DFT results

Crystal, Space group, Case, Theory, Result
KAl2F7, Cmmm, -, SevenNet-0+D3(BJ) (machine-learned potential), lowest optical phonon at the zone centre (negative if imaginary) 68.33 cm⁻¹
Zr2SSe2Te, Cm, -1% uniaxial strain along [010], r²SCAN+D3(BJ), longest distance from Zr to its first shell of neighbours 2.900 Å; mean transverse strain 0.173 %